First-principles data

r2SCAN+D3(BJ) predicts that BeCdGeS3O (No. 1) has an ε∞ (isotropic average) of 5.184 and an isotropically averaged refractive index n(λ → ∞) of 2.277.